Computed values

With optB88-vdW, we obtain for niobium palladium telluride (NbPdTe₄) (space group Cm) a density of states within about 0.2 eV of the Fermi level of 0.589 states/eV per atom.
Calculations on Nb₂Ni intermetallic (space group Fmmm) (on the lattice of Nb2Pd) with PET-OMat-S (machine-learned potential) yield a bulk modulus of 122 GPa.
Calculations on Ni₃Ti₃Ge₂Si (space group Imm2) (on the lattice of Ti3Pt3Ge2Si) with HSE06 yield a theoretical band gap of 0.70 eV.
Calculations on TaMo₆ intermetallic (space group Fmmm) with r2SCAN yield a volume of 15.9 Å³ per atom.
With PET-OMAD-S (machine-learned potential), we obtain for W2Fe6SiGe3 (space group I4mm) (+2.4% biaxial strain in the (001) plane) an energy relative to the unstrained cell of 14.17 meV/atom and a mean in-plane stress, positive in tension of 8.019 GPa.
With r2SCAN, we obtain for FeCo2Pt5Ni2 (space group P2/m) (remark: without LO-TO splitting) a highest zone-center phonon frequency of 249 cm⁻¹.
Calculations on rhombohedral Al₄C₃ with mBJ (remark: doubtful) yield a mean electron effective mass of 0.39 electron masses.
With BLYP, we obtain for Co₂AlSn₂ intermetallic (space group P3̄m1) a volume of 17.4 Å³ per atom.